Simulation summary

Task: estimate the PBEsol on rescaled r2SCAN geometries result for a free-standing 0.8 nm diameter [110] nanowire of RuAl (Pm-3m) (16 atoms per repeat, as Al8Ru8).
Answer: g(EF), electronic density of states per atom at the Fermi level 1.26 states/(eV atom)

Task: estimate the r2SCAN on PBEsol geometries result for antisite disorder in NiSi (Pnma) (long-range order parameter 0.50, where 1 is ordered and 0 random) (remark: the lattice partly rebuilt itself on relaxing; a cell changed shape, which a film might not allow).
Answer: g(EF), electronic density of states per atom at the Fermi level 0.33 states/(eV atom) and excess energy per atom over the defect-free crystal 0.202 eV/atom

Task: estimate the DFT (PBEsol) result for randomly distributed substitutional Al on Ni sites in nickel monoaluminide (Pm-3m, No. 221) (6% of Ni sites, equivalent to 2.8 per 100 total lattice sites).
Answer: g(EF), electronic density of states per atom at the Fermi level 0.36 states/(eV atom)

Q: What does LDA on PBEsol geometries give for a random distribution of scandium vacancies in scandium trialuminide (Pm-3m, No. 221) (23% of Sc sites, equivalent to 5.8 per 100 total lattice sites)?
A: The g(EF), electronic density of states per atom at the Fermi level is 0.32 states/(eV atom).

Task: estimate the PBEsol on rescaled r2SCAN geometries result for a freestanding (001) thin film (t = 0.64 nm) of titanium disilicide (Fddd, No. 70) (thickness of 3 atomic layers, top surface covered by an ordered layer of adsorbed hydrogen at 5.1 atoms nm⁻², lattice parameters ordered a < b < c).
Answer: DOS(EF) normalised by the number of atoms in the conductor 0.568 states/(eV atom)

Q: What does RPBE on rescaled r2SCAN geometries give for an unsupported nanowire of diameter 0.93 nm with its axis along [110], made of niobium phosphide (I4_1md, No. 109) (Nb10P10 per period, 20 atoms in total) (remark: partly reconstructed from the ideal cut; functionals differ widely on its moments)?
A: The g(EF), electronic density of states per atom at the Fermi level is 0.859 states/(eV atom).

Task: estimate the LDA on PBEsol geometries result for randomly distributed substitutional Cl on N sites in tantalum mononitride (Fm-3m, No. 225) (6% of N sites, equivalent to 2.9 per 100 total lattice sites) (remark: the perfect host distorts too).
Answer: g(EF), electronic density of states per atom at the Fermi level 0.33 states/(eV atom)

Task: estimate the r2SCAN on rescaled PBEsol geometries result for a freestanding (110) thin film (t = 1.2 nm) of cobalt aluminide (Pm-3m, No. 221) (6-atomic-layer slab, ordered N adsorption on the top side at a coverage of 8.9 × 10¹⁴ atoms/cm²).
Answer: DOS(EF) normalised by the number of atoms in the conductor 0.379 states/(eV atom)

Task: estimate the DFT (r2SCAN) result for a freestanding (100) thin film (t = 1.83 nm) of niobium metal (Im-3m, No. 229) (11-layer slab).
Answer: g(EF), electronic density of states per atom at the Fermi level 1.10 states/(eV atom)

Q: What does LDA on PBEsol geometries give for randomly distributed substitutional Pt on Si sites in platinum silicide (Pnma, No. 62) (6% of Si sites, equivalent to 3.0 per 100 total lattice sites) (remark: the perfect host distorts too)?
A: The g(EF), electronic density of states per atom at the Fermi level is 0.25 states/(eV atom).

Task: estimate the DFT (r2SCAN) result for a free-standing 0.44 nm diameter [001] nanowire of WSi2 (I4/mmm) (9 atoms per repeat, as W3Si6) (remark: partly reconstructed from the ideal cut; magnetic here, unlike the bulk, perhaps spuriously; another spin state competes).
Answer: g(EF), electronic density of states per atom at the Fermi level 0.225 states/(eV atom)

Task: estimate the r2SCAN on PBEsol geometries result for antisite disorder in Ru2Al3 (I4/mmm) (long-range order parameter 0.00, where 1 is ordered and 0 random) (remark: run without spin, though such a defect may be magnetic; the lattice partly rebuilt itself on relaxing; a cell changed shape, which a film might not allow).
Answer: g(EF), electronic density of states per atom at the Fermi level 0.50 states/(eV atom) and excess energy per atom over the defect-free crystal 0.358 eV/atom